DFT results

La2VFeO6 (#14) was studied in PBE+U, where its net spin moment equals 0.30 μB/atom.

MnV2O4 (Fd-3m) was studied in SCAN, where its net spin moment equals 0.14 μB/atom. In the lab, it shows a saturation moment per atom of 0.3 μB (spinel).

Within PBE, Mn3SnO (P-4m2) is found to have a net spin moment of 0.00 μB/atom.

NaGdGa6 (#123) (biaxially strained by -1.5% in the (110) plane) was studied in PW91, where its net spin moment equals 0.88 μB/atom.

A sheet of MnCl2 (on the lattice of MgCl2) was studied in WC, where its net spin moment equals 1.67 μB/atom.

LaGdCuO4 (Cmcm) was studied in r2SCAN, where its net spin moment equals 1.00 μB/atom.

TaMnNiAl (#216) (in the TaMnIrAl lattice) was studied in r2SCAN, where its net spin moment equals 0.23 μB/atom.

GdNiSi3 (P2/m) was studied in PBE+U, where its net spin moment equals 0.00 μB/atom.

Within LAK, TaReS2Se2 (#187) is found to have a net spin moment of 0.12 μB/atom.

Within PBE, GdGaO3 (R3c) is found to have a net spin moment of 1.40 μB/atom.

fluorite-type CrH2 was studied in PBEsol (remark: not the ground state; doubtful), where its net spin moment equals 0.16 μB/atom.

CuGa2O4 (#227) (in the MnGa2O4 lattice) was studied in PBE, where its net spin moment equals 0.00 μB/atom.

CsCl-type FeAl (biaxially strained by -2% in the (001) plane) was studied in PBE, where its net spin moment equals 0.36 μB/atom.

Ti3TlNi4O12 (#148) was studied in r2SCAN, where its net spin moment equals 0.35 μB/atom.

Within r2SCAN, FeVO4-II is found to have a net spin moment of 0.00 μB/atom.

V3Mn3Sn2 (#38) was studied in WC, where its net spin moment equals 0.35 μB/atom.

Within PBEsol, MnCo4Ni3 (#115) (biaxially strained by -1.6% in the (100) plane) is found to have a net spin moment of 1.32 μB/atom.

Within PBEsol, Fe4Co4CN (#123) is found to have a net spin moment of 1.30 μB/atom.

Within PBE, TiPb2TaO6 (#123) (at 12 GPa) is found to have a net spin moment of 0.01 μB/atom.

Within r2SCAN, Li4Mn3GaO8 (#5) is found to have a net spin moment of 0.25 μB/atom.

Within PBE+U, BaFe2Al2O7 (#15) is found to have a net spin moment of 0.00 μB/atom.

Within PBEsol, Cu2Cl3 (#167) is found to have a net spin moment of 0.20 μB/atom.

Within PBE, PbV2SnO6 (#225) is found to have a net spin moment of 0.07 μB/atom.

Within revPBE, Ba2MnNiO6 (#123) (ε = +1% along [110], all other strain components zero) is found to have a net spin moment of 0.41 μB/atom.

Within HSE06, Nd2ZnVO6 (P4/mmm) is found to have a net spin moment of 0.70 μB/atom.

Within PBE, Co6GeSi5 (Pmm2) (-2.25% uniaxial strain along [001], other dimensions held) is found to have a net spin moment of 0.23 μB/atom.

Within PBE, Hf4MnAs (#124) is found to have a net spin moment of 0.00 μB/atom.

LaNdB4C4 (#83) was studied in PBEsol, where its net spin moment equals 0.34 μB/atom.

Within PBEsol, Ti2AgZn (#123) is found to have a net spin moment of 0.05 μB/atom.

Within PBEsol, Sn2V4C3Ge3 (#156) (in the Sn2Si4C3Ge3 lattice) is found to have a net spin moment of 0.43 μB/atom.

Within PBEsol, MnFe2Co (#47) (ε = -2.25% along [100], all other strain components zero) is found to have a net spin moment of 1.99 μB/atom.

Within PBEsol, CeCu2SiGe (#107) (biaxially strained by +0.8% in the (100) plane) is found to have a net spin moment of 0.06 μB/atom.